Simulation summary

[r2SCAN+U+rVV10] thorium orthosilicate (No. 141): total magnetic moment per atom = 0.0 Bohr magnetons per atom
[DFT (PBE)] alpha-PbO2-type silicon dioxide: E_f = -2.5 eV/atom; vs experimental value: SiO2 (phase not stated): formation enthalpy -910.9 kJ/mol, or -3.147 eV/atom (298.15 K, solid)
[HSE06 hybrid DFT] CuIrTeSe3 (No. 4): calculated E_gap = 0.3 eV
[r2SCAN+rVV10] CsInSe2 (No. 140): crystal density = 5.15 g/cc, formation energy with respect to competing phases = 31 meV/atom, cohesive energy E_c = 3.33 eV/atom
[r2SCAN meta-GGA] NaPrMn2O6 (No. 31): E_f = -2.5 eV/atom
[DFT (PBE)] NaLiCrO4 (No. 63): total magnetic moment per atom = 0.0 Bohr magnetons per atom
[HSE06 hybrid DFT] RbScO2 (No. 194): calculated smallest direct gap = 5.55 eV, crystal density = 4.61 g/cc
[r2SCAN meta-GGA] lanthanum monobismuthide (No. 123), spin-unpolarized: E_f = -1.0 eV/atom; vs experimental value: LaBi (NaCl type, Fm-3m): formation enthalpy -53 kcal/mol
[r2SCAN+rVV10] (CNCl)2(C2Cl4) (P-1): E_f = 0.1 eV/atom
[optB86b-vdW] Pb2BrF3 (No. 164): crystal density = 7.96 g/cc, formation energy with respect to competing phases = 44 meV/atom
[r2SCAN+U] GeVO4 (No. 109): maximum local magnetic moment = 0.82 μ_B, J_s = 0.00 T, E(lowest non-FM order) − E(FM) = -2 meV per magnetic atom
[HSE06 with spin-orbit coupling] Mg2NbN3 (C2/m): difference between the direct and fundamental band gaps (HSE06+SOC) = 0.41 eV, HSE06 energy gap without minus with spin-orbit interaction = 0.02 eV
[r2SCAN+rVV10] cobalt(III) oxyhydroxide (No. 31): E_f = -1.3 eV/atom
[r2SCANh] RaTiO3 (No. 160): cell volume per atom = 14 Å³ per atom
[r2SCAN meta-GGA] NiNb2O6 (P42/mnm): E_f = -2.5 eV/atom
[r2SCAN+rVV10] KCuPtCl6 (No. 146): E_f = -1.0 eV/atom
[r2SCAN meta-GGA] Na2Ag4S3 (C2/m): total magnetic moment per atom = 0.0 Bohr magnetons per atom
[r2SCAN meta-GGA] Dy5S7 (No. 12): E_f = -2.4 eV/atom
[DFT (PBE)] potassium hexafluoroarsenate(V) (No. 225): E_f = -2.4 eV/atom
[r2SCAN+U] Mn3HF5 (No. 109): E_f = -2.4 eV/atom
[HSE06 hybrid DFT] Bi3O2Cl2F3 (No. 2): calculated smallest direct gap = 4.76 eV
[r2SCAN meta-GGA] CsAgS (No. 198): cell volume per atom = 29 Å³ per atom
[r2SCAN meta-GGA] λ-manganese(IV) oxide: calculated smallest direct gap = 2.38 eV; vs experimental value: MnO2 (β, P42/mnm): band gap 0.26 eV
[r2SCAN+rVV10] Ta11W3Pd2Se2 (No. 99): cell volume per atom = 17 Å³ per atom